Mo3ReS7Te (space group Cm), biaxially strained by +1.5% in the (100) plane / revTPSS / DOS within ~0.4 eV of EF: 0.245 states/eV per atom
GeBi2Ga2Te7 (space group P3m1), at 1.5 gigapascals / r2SCAN+rVV10 (remark: doubtful: the average over energy may be far from the value at the Fermi level itself, and can even change the other way) / DOS within ~0.4 eV of EF: 0.269 states/eV per atom
C5Si7 (space group P3m1), at 1.5 gigapascals / PBEsol / DOS within ~0.4 eV of EF: 0.181 states/eV per atom
HfV3O8 (space group C2/m) / PBEsol / DOS within ~0.4 eV of EF: 0.526 states/eV per atom / DOS spin polarization near EF: 89.54 % / largest atomic spin magnetic moment: 1.031 μ_B
RuCuAl4 (space group P2_1/m), ε = +3% along [001], all other strain components zero / PBE / DOS within ~0.4 eV of EF: 0.415 states/eV per atom
Zn3Sb2 (space group P4_2/nmc) / PBEsol / DOS within ~0.4 eV of EF: 0.145 states/eV per atom
orthorhombic perovskite SrRuO3, biaxially strained by -2.4% in the (100) plane / r2SCAN / DOS within ~0.4 eV of EF: 0.794 states/eV per atom / strain energy per atom: 10.24 meV/atom / average in-plane normal stress (+ tensile, − compressive): -5.475 GPa
In6PAs3Sb2 (space group P3m1), biaxially strained by -2.4% in the (0001) plane / r2SCAN / DOS within ~0.4 eV of EF: 0.385 states/eV per atom / average in-plane normal stress (+ tensile, − compressive): -2.756 GPa